Q: What does r2SCAN+U+rVV10 give for Cl6NaNiRb2 [P-3m1]?
A: The shortest Ni–Cl distance is 2.36 angstrom, the shortest Na–Cl distance is 2.67 angstrom and the shortest Rb–Cl distance is 3.40 angstrom.

Q: What does DFT (r2SCAN) give for Sr$_{2}$Rh$_{3}$IrGa$_{4}$ [P$\bar{4}$m2, no. 115]?
A: The shortest Rh–Ga distance is 2.49 angstrom, the shortest Ir–Ga distance is 2.50 angstrom and the shortest Sr–Rh distance is 3.24 angstrom.